Calculated properties

* a-In–Ga–Zn–O with cation ratio In:Ga:Zn = 5:1:6, O atom (bonded to 1 In, 1 Ga and 2 Zn; 2.94 Å from the defect) at interstitial H (charge +1; as a hydroxyl; nearest metals Zn at 2.4 Å, Zn at 2.4 Å, In at 2.6 Å, Ga at 2.7 Å and In at 2.9 Å): LAK on r2SCAN geometries (remark: such values missed their lab check; a learned potential made the glass; the sign means little, as η is near 1) C_Q (e²qQ/h) of ¹⁷O 1.65 MHz
* zircon-type HfO$_{4}$Si, Co incorporated on the Hf sublattice, charge -1, spin 2, about C2v symmetry, nucleus: O with 1 Si at 1.63 Å, 1 Co at 2.03 Å and 1 Hf at 2.23 Å, 2.03 Å from the atom with the most spin, mean of 2 alike: r2SCAN on HSE06 geometries atomic spin population (Voronoi partitioning) 0.100 electrons